crystal	system	method	remark	log10 of the uptake selectivity for W(110) over SiO$_{2}$ (ratio of rates) at 150 °C
bare W(110) versus amorphous SiO2 with 4.1 OH per nm²	initial uptake of tricarbonyl(trimethylenemethane)ruthenium after the inhibitor 3-hexyne (100 Pa; a full layer wherever it stays), precursor at 10 Pa	transition-state theory on rev-vdW-DF2//r2SCAN+rVV10 (no better than guessing on published processes)	this method missed its lab check on sticking probabilities; first steps on ideal surfaces, not a film's selectivity; one patch of a glass that a learned potential made; the reference surface relaxed to a lower form; the slab has a lower form; this approach missed its lab check on selectivity; uptake on W(110) is rough	-26.3